Simulation summary

amorphous InGaZnO4 with a low mass density of 5.53 g cm⁻³, O atom (bonded to 2 In and 2 Zn; 3.79 Å from the defect) at interstitial H (charge -1; as a hydroxyl; nearest metals Zn at 2.3 Å, In at 2.6 Å, Zn at 2.9 Å, In at 2.9 Å and Ga at 2.9 Å) / HSE06 on r2SCAN geometries (remark: such values missed their lab check; a learned potential made the glass; metals trap two of the electrons, and in HSE06 such forms are almost never as stable as charge +1) / C_Q(¹⁷O) 2.01 MHz
bare AlN(10-10) surface, surface N atom (bonded to 4 Al; 0.8 Å below the surface's top heavy atom; one of 6 alike) / r2SCAN ΔSCF on r2SCAN+rVV10 geometries (remark: its lab check passed, but had no case like this) / N 1s core ionization energy (vacuum-level reference, calibrated using one measured peak) 401.69 eV / nitrogen 1s core-electron binding energy shift (ΔCEBE) from the same level in the substrate 0.58 eV / initial-state part of BE(N 1s) − BE(substrate N 1s) 0.43 eV / final-state contribution to the N 1s core-level shift relative to the substrate peak 0.15 eV
O vacancy near the interface of amorphous Al2O3 on bixbyite In2O3(001), 4.8 Å into the bixbyite In2O3 from interface 2, total charge +1, reaction: H in the O vacancy → the vacancy + H on a nearby anion / HISS (remark: one path at one site in one model; not checked against measurements) / barrier for the forward reaction 1.65 eV / energy of the transition state relative to the final state 1.02 eV / energy change of the reaction (products minus reactants) 0.64 eV
Ta(CH3)2Cl_ad on N-term. ε-TaN(10-11) / rev-vdW-DF2 (remark: this method missed its lab check) / formation energy relative to Ta(s), CH4(g), HCl(g) and H2(g) -1.71 eV
Mg(0001) / GGA-PBEsol / work function Φ 3.86 eV
clean Co(0001) surface, surface Co atom (bonded to 9 Co, and to F and Cl of the adsorbate; 0.2 Å above the adsorbate-free surface's top heavy atom) beside reacted ClF3 (split into Cl (on Co) and 3 × F (on Co)), coverage 1.19 per nm² / PBEsol ΔSCF on r2SCAN+rVV10 geometries (remark: its lab check passed, but had no case like this; other products may be lower; about the mean of a spin-split line) / cobalt 2p3/2 core-electron binding energy shift (ΔCEBE) from the same level in the substrate -0.23 eV
a-SiO2 with OH coverage of 4.1 nm⁻², O atom (bonded to C and Hf, and to Si of the surface) of intact adsorbed Hf(OMe)4, coverage 0.69 per nm² / HSE06 ΔSCF on r2SCAN+rVV10 geometries (remark: its lab check passed, but had no case like this; one small patch, and a learned potential made the glass; the surface is metastable, as it has a lower form) / O 1s XPS binding energy referred to the vacuum level of the surface before adsorption and calibrated to a single measured peak 538.04 eV / oxygen 1s core-electron binding energy shift (ΔCEBE) from the same level in the substrate -0.13 eV
SiF3N(CH3)2_ad → SiF2N(CH3)2_ad + F_ad on IrSi (011) (Si-terminated, axes b < a < c) / harmonic transition-state theory on optB88-vdW//rev-vdW-DF2 (remark: the same calculation in rev-vdW-DF2 missed its lab check on barriers; the saddle is mainly another motion than the bond's breaking) / log10(k_f/s⁻¹) at 200 °C 10.1 / log10(k_f/s⁻¹) at 300 °C 10.4 / log10(k_f/s⁻¹) at 400 °C 10.7 / lg(k_rev/s⁻¹) at 300 °C, site-normalised, unit coverages -2.7 / log10 of the reaction probability per incident gas molecule at 300 °C -0.1
decomposition of adsorbed SiH(CH3)3 to adsorbed SiH(CH3)2 and adsorbed CH3 on Ru(0001) with 11.8 preadsorbed Si atoms per nm², 1.02 nm² cell / harmonic transition-state theory on rev-vdW-DF2 (remark: this method missed its lab check on clean surfaces' barriers; the barrier may be too high, as the path starts above the reactants' lowest state; counts from the reactant's rearranged layer; the top may be too high, as its layer is in a higher form than the reactant's; may be too fast, as any rise to the separated fragments isn't counted) / log10 of the reaction probability per incident gas molecule at 300 °C -11.4
silicon-I, C in an interstitial position / r2SCAN with HSE06 band edges (remark: a lower state may be missing) / ε(1+/0) − E_v 0.45 eV / E_c − ε(1+/0) 0.69 eV [experiment: Si (Fd-3m): defect level above the valence band = 0.27 eV (for C, interstitial C, donor (+/0)), defect level below the conduction band = 0.9 eV (for C, donor (+/0), interstitial)]
wurtzite GaN (P63mc), Sb on N's site, net spin 1 μB at charge +3 and 2 μB at charge +2 / HISS (remark: the spin is unsure; a lower electronic state was found; one vibration describes it poorly; such barriers missed their lab check, and real ones can be far lower) / classical barrier to electron trapping by the defect in charge state +3, from configuration-coordinate curves 0.91 eV / ΔE_b for hole capture, q = +2 (classical, from potential energy curves along the configuration coordinate) 0.17 eV
amorphous oxide with a metal composition of In:Ga:Zn = 2:1:3, Zn atom (bonded to 4 O; 2.33 Å from the defect) at interstitial H (charge +1; as a hydroxyl; nearest metals Zn at 2.3 Å, In at 2.3 Å, Zn at 2.4 Å, Ga at 2.7 Å and Zn at 3.0 Å) / r²SCAN (remark: not checked against measurements; a learned potential made the glass; without the cell's charged background, about 0.2 eV higher per unit of positive charge; with the core hole its sign may differ) / initial-state Zn 1s core-level binding energy shift relative to the Zn average in the defect-free film -0.07 eV / initial-state Zn 1s core-level binding energy shift relative to the same atom in the defect-free structure 0.18 eV